We ran r²SCAN+rVV10 on the (100) surface of NiGaSn (F-43m) (no spin) and found that its workfunction is 4.40 eV.
When TeSO4 (Cc, #9) is calculated with DFT (r2SCAN), the static dielectric constant is 16.5.